Computed values

When Ag solute in diniobium nitride (space group P-31m) (chemical potentials bounded by the elemental phases or spontaneous vacancy formation, competing compounds not considered) is calculated with DFT-r2SCAN (remark: this method missed its lab check), the equilibrium Ea for Nb-vacancy-assisted diffusion from the ground-state site, Nb-rich is 5.97 eV and the N-rich equilibrium activation enthalpy of diffusion via V_Nb, with its most stable site as the zero of energy is 4.39 eV.